DFT results

According to r²SCAN, rhombohedral LiInSe2 (LISe) [R-3m] has a calculated min. direct gap of 1.52 eV. When LiInSe2 (Pna21) is measured, the band gap is 2.83 eV (298 K). According to r²SCAN, rhombohedral GeK2O6Po [R3] has a calculated min. direct gap of 2.10 eV and a calculated band gap with SOC of 1.98 eV.